CoNi7Si8 (P-1), (1-11) surface, no spin; r2SCAN; work function Φ: 4.74 eV
Pt2Zn (Pmma), (101) surface; r2SCAN; work function Φ: 5.17 eV
vanadium diarsenide (I4/mcm), (110) surface plane; r2SCAN; work function Φ: 5.09 eV
intermetallic K2Hg (P63/mmc), (20-23) surface plane; r²SCAN+rVV10; work function Φ: 2.22 eV